Calculated properties

Q: What does MS1 give for hexagonal Ni6In2SnSb in P-6m2, no. 187?
A: The D(E) averaged from about 0.2 eV below to about 0.2 eV above EF is 0.572 states/eV per atom.

Task: estimate the HSE12s result for ilmenite-type sodium manganese trichloride(10-11) surface (16.2 Å thick).
Answer: E_vac − E_CBM 2.13 eV

Task: estimate the PET-MAD-S 1.6 (machine-learned potential) result for orthorhombic TiMo3 in Immm, no. 71.
Answer: average volume per atom 15.8 Å3/atom

Q: What does DFT-PBEsol give for B1 cadmium sulphide?
A: The median optical transition energy is 4.379 eV.

Task: estimate the DFT-HSE06 result for a (010) slab of orthorhombic distrontium cerate (Sr2CeO4) in Pbam, no. 55 (10.3 Å thick).
Answer: calculated bandgap 4.03 eV

Task: estimate the MACE-MPA-0 (machine-learned potential) result for the Na_Zn defect in LiNbO3-type zinc metatitanate (site fraction 1/8).
Answer: ΔE_sub 0.03 eV

Task: estimate the DFT-PBEsol result for a (110) film of Ti4CuZn (about 10 Å thick, with Ag for the outermost Cu).
Answer: D(E) averaged from about 0.2 eV below to about 0.2 eV above EF 0.981 states/eV per atom, spin polarization near EF 4.26 % and maximum atom-resolved spin moment 0.799 μ_B

Q: What does DFT-PBEsol give for hexagonal MnNi5(10-10) surface in P-62m, no. 189 (11.1 Å thick)?
A: The workfunction is 4.63 eV.

Task: estimate the DFT-HSE06 result for the As_Te defect in hexagonal Zr2N2Te in P6_3/mmc, no. 194 (site fraction 1/6) (remark: doubtful: it includes the strain energy of another functional's geometry).
Answer: ΔE_sub 0.71 eV

Q: What does DFT-r2SCAN give for rhombohedral Mg2Zn2S3Se in R3m, no. 160?
A: The a is 3.944 Å and the lattice parameter c is 38.96 Å.

Q: What does DFT-HSE06 give for Se substituting for Cl (site 1 of 2) in Cs4AuHCl2 in P2/m (1 in 8)?
A: The calculated largest eigenvalue gap in the neighborhood of the Fermi level is 2.213 eV, the calculated energy separation between the highest filled and lowest empty states is 0.991 eV, the net spin magnetisation per cell is 1 μ_B and the maximum atom-resolved spin moment is 0.866 μ_B.

Q: What does DFT-r2SCAN give for the (100) surface of ZrCuSiP in P4/nmm (5.3 Å film)?
A: The average nearest-neighbour interatomic distance is 2.431 Å, the separation of the film's two opposite outermost atomic planes is 3.623 Å and the minimum atomic pair distance r_min is 2.269 Å.